DFT results

TaO2 (space group I4_1/amd)
functional: RPA@r²SCAN
E − E_rutile: 26.66 meV atom⁻¹